HfSn2SiO8 (I-4m2) by HSE12 => calculated maximum gap around the Fermi energy 4.735 eV, calculated occupied-unoccupied gap 4.735 eV
orthorhombic Sr$_{3}$LaTaAl$_{3}$O$_{12}$ (Amm2, #38), neutral Al vacancy (VAl) (site 2 of 2), 40-atom cell by r2SCAN => density of states within about 0.4 eV of the Fermi energy 0.655 states/eV per atom
monoclinic strontium orthogermanate (P2$_{1}$/c, #14) by PBEsol+D3(BJ) => calculated maximum gap around the Fermi energy 3.664 eV, calculated occupied-unoccupied gap 3.664 eV
hexagonal MnSn (P6/mmm, #191) by PBEsol+SOC => density of states within about 0.2 eV of the Fermi energy 0.529 states/eV per atom, maximum local spin moment 2.381 Bohr magnetons, largest magnitude of the atomic orbital moment μ$_{L}$ 0.025 Bohr magnetons